DFT results

PBEsol on HSE06 geometries run on diamond cubic Si (No. 227), C–Al defect pair (C_i–Al_Si), charge 0, spin 1/2, about C2v symmetry, nucleus: Si with 4 Si at 2.33 to 2.36 Å, 3.24 Å from the atom with the most spin, mean of 4 alike (remark: the isotropic part lacks core polarization) finished: A_iso(²⁹Si) = -26.6 MHz, anisotropic ²⁹Si hyperfine constant b (A∥ = a + 2b) = -4.26 MHz
r²SCAN run on GaN (P63mc) with Mg on 2.78% of the Ga sites (1.2×10²¹ cm⁻³), periodic array of neutral dopants, at the undoped r2SCAN lattice, no spin-orbit coupling (remark: not checked against measurements) finished: rms hole–impurity matrix element times supercell volume at momentum transfer 0.61 Å⁻¹, 0.17 eV from the band edge = 27 eV Å³